Calculated properties

Crystal & Space group & Method & Result \\
\hline
tetragonal PoAl$_{2}$S$_{4}$ & I4/m, no. 87 & PET-MAD-S 1.6 (machine-learned potential) & modulus of rigidity (Hill average) 21.33 GPa; Hill Young's modulus E$_{H}$ 48.84 GPa; elastic stiffness c11 52.02 GPa; elastic stiffness c12 -9.21 GPa; elastic stiffness c13 11.53 GPa; elastic stiffness c33 97.06 GPa \\
Li2ThBr6 & P-31m, #162 & rVV10 & modulus of rigidity (Hill average) 8.40 GPa; Hill Young's modulus E$_{H}$ 21.72 GPa; elastic stiffness c11 36.76 GPa; elastic stiffness c12 13.12 GPa; elastic stiffness c13 8.70 GPa \\
rhombohedral Cd$_{2}$Zn$_{3}$S$_{3}$Te$_{2}$ & R3m, no. 160 & PET-MAD-S 1.6 (machine-learned potential) & modulus of rigidity (Hill average) 21.48 GPa; Hill Young's modulus E$_{H}$ 56.91 GPa; elastic stiffness c11 80.94 GPa; elastic stiffness c12 39.41 GPa; elastic stiffness c13 35.31 GPa; elastic stiffness c33 107.3 GPa \\
orthorhombic LaLuPt$_{2}$ & Amm2, no. 38 & PET-MAD-S 1.6 (machine-learned potential) & modulus of rigidity (Hill average) 27.55 GPa; Hill Young's modulus E$_{H}$ 75.15 GPa; Hill-averaged Poisson ratio 0.364; longitudinal acoustic velocity (polycrystalline average) 3.170 km s⁻¹; speed of sound (shear waves, polycrystal) 1.466 km s⁻¹; Debye temperature from elastic wave velocities 173.4 K \\